Simulation summary

compound	system	method	shortest nonbonded H···Mg distance between adsorbate H and surface Mg [Å]	largest adsorption-induced change in Ta-N bond length [Å]
Ta(NtBu)(NEt2)3 adsorbed on bare MgO(100)	coverage 0.57 per nm², intact	r2SCAN+rVV10	2.46	-0.012